DFT results

[r2SCAN+rVV10] orthorhombic Pb2SbTe4Tl in Cmmm, #65: static dielectric constant = 238.0
[DFT-r2SCAN] monoclinic AsO5Ta in P21/c, #14: static dielectric constant = 16.4
[r2SCAN+rVV10] orthorhombic Na2PdS2 in Immm, #71: static dielectric constant = 12.2
[r2SCAN+rVV10] NaGaTe2 in I4/mcm: static dielectric constant = 16.2
[DFT-HSE06] LiAgF4 in C2/c: static dielectric constant = 5.4
[DFT-r2SCAN] hexagonal BrLaS in P-62m, #189: static dielectric constant = 17.4
[DFT-r2SCAN] triclinic O6TcV in P1, #1: static dielectric constant = 50.9
[DFT-r2SCAN] Ca3Bi2 in P-3m1: static dielectric constant = 15.6
[DFT-r2SCAN] CdZr(BO3)2 in R-3: static dielectric constant = 12.4
[r2SCAN+rVV10] cubic ordered Rb0.5Na0.5Br in Fd-3m, #227: static dielectric constant = 5.3
[DFT-r2SCAN] cubic LiSbZn in F-43m, #216: static dielectric constant = 18.2
[DFT-r2SCAN] orthorhombic HLi2O4P in Pnma, #62: static dielectric constant = 4.9
[DFT-r2SCAN] tetragonal LiS2Sc in I41/amd, #141: static dielectric constant = 23.6
[DFT-r2SCAN] monoclinic AlNbO4 in C2/m, #12: static dielectric constant = 11.2; vs lab value: static permittivity = 12 (ceramic, at microwave frequency)
[r2SCAN+rVV10] orthorhombic AuPRb in Cmce, #64: static dielectric constant = 9.3
[r2SCAN+rVV10] trigonal O6Se2Ti in P-3, #147: static dielectric constant = 20.6
[r2SCAN+rVV10] monoclinic Cs2Se3Sn in C2/m, #12: static dielectric constant = 7.4
[r2SCAN+rVV10] orthorhombic C2N3ScTe in Pmma, #51: static dielectric constant = 7.0
[r2SCAN+rVV10] tetragonal OTeTh in P4/nmm, #129: static dielectric constant = 26.7
[DFT-r2SCAN] KGaS2 in R-3m: static dielectric constant = 15.9
[DFT-r2SCAN] LiSH in Cc: static dielectric constant = 4.9
[r2SCAN+D4] ZrTi2S6 in C2/m: static dielectric constant = 76.6
[DFT-r2SCAN] tetragonal C4Ge in I41/a, #88: static dielectric constant = 8.3
[r2SCAN+rVV10] altaite (PbTe): static dielectric constant = 262.1; vs lab value: static permittivity = 400 (300 K, paraelectric; small-field value at 77 K about twice as large)
[DFT-r2SCAN] orthorhombic CN4Th2 in Cmce, #64: static dielectric constant = 24.2
[DFT-r2SCAN] nitratine (NNaO3): static dielectric constant = 5.3; vs lab value: static permittivity = 6.85 (at 166 kHz)
[r2SCAN+rVV10] TlInSe2 in Fd-3m: static dielectric constant = 34.3
[r2SCAN+rVV10] trigonal F6Li2Sn in P-31m, #162: static dielectric constant = 6.5
[DFT-r2SCAN] orthorhombic CaLu2O4 in Pnma, #62: static dielectric constant = 29.6
[DFT-r2SCAN] hexagonal AlCsF4 in P-62m, #189: static dielectric constant = 6.1
[DFT-r2SCAN] orthorhombic Al2O5Si in Imm2, #44: static dielectric constant = 4.2; vs lab value: Al2O5Si (sillimanite, Pnma): static permittivity = 9.29
[r2SCAN+rVV10] tetragonal NaO4Re in I41/a, #88: static dielectric constant = 6.7